DFT results

scandium monotelluride [P63/mmc], +2% (0001) biaxial strain, out-of-plane dimension fixed / LDA (VWN) / density of states within about 0.2 eV of the Fermi energy: 0.669 states/eV per atom
VWMoPd [P4/nmm] / r²SCAN / average volume per atom: 15.0 Å^3/atom
BaAl2SnO6 [P4/mmm], 4 GPa / r²SCAN / change in cell volume: -2.038 %
CrIr3 [Cmcm] / GGA-PBEsol / average volume per atom: 13.3 Å^3/atom
BaRhO6Cl [P312] / AM05 (remark: doubtful: it includes the strain energy of another functional's geometry) / ΔHf: -0.67 eV atom⁻¹
lithium barium orthosilicate [I-42m], constrained to the Li2BaGeO4 lattice / r²SCAN / effective mass of electrons: 0.51 m₀
HfMnRhGe [F-43m] / r²SCAN / theoretical density: 11.78 g cm⁻³ / ⟨dNN⟩: 2.655 Å / lattice constant a: 6.132 Å / mean distance between the hafnium site and the 8 closest atoms: 2.655 Å
Ti5TaSb2 [P-4m2], uniaxial strain ε = +1% along [001] / r²SCAN / average volume per atom: 17.8 Å^3/atom